Calculated properties

TaRuRhCo (Pmmm) (at 7.5 GPa) was studied in WC, where its electronic density of states near the Fermi level (within about 0.2 eV) equals 0.912 states/eV per atom and its mean Fermi speed equals 3.829 10⁵ m/s. LaOs$_3$Pb$_2$ (P6/mmm, No. 191) (at 3 GPa) was studied in DFT (r2SCAN), where its electronic density of states near the Fermi level (within about 0.2 eV) equals 1.104 states/eV per atom.